DFT results

[r2SCAN+rVV10] clean Cu(110), O atom (in ClMoO2; bonded to Mo, and to 2 Cu of the surface) of the adsorbed product of the step MoO2Cl2 → MoO2Cl* + Cl*, surface coverage 0.93 nm⁻² (remark: not fully relaxed in its magnetic state; the product may have lower forms): d_O-Mo = 1.81 Å, d_min(O_ads–Cu_surf) = 2.02 Å, maximum O–Cu bond distance to the substrate = 2.05 Å, height h above the top non-H atom of the adsorbate-free slab = 1.6 Å
[r2SCAN+rVV10] bare bixbyite Y2O3(111), O atom (bonded to Mo, and to Y of the surface) of intact adsorbed MoO2Cl2, coverage 0.52 per nm² (remark: partly dissociated, with a bond stretched by over 18%; at best metastable, as a reacted form is lower): d_O-Mo = 1.74 Å, adsorbate–surface O–Y bond length = 2.38 Å, height h above the top non-H atom of the adsorbate-free slab = 1.2 Å